TmAg2In (Fm-3m)
functional: PW91
mean density of states in a window of roughly ±0.2 eV centred on E$_{F}$: 3.410 states/eV per atom
mean Fermi velocity ⟨v$_{F}$⟩: 1.029 10⁵ m/s
DOS spin polarization near E$_{F}$: -86.37 %
maximum spin magnetic moment on a single atom: 1.326 Bohr magnetons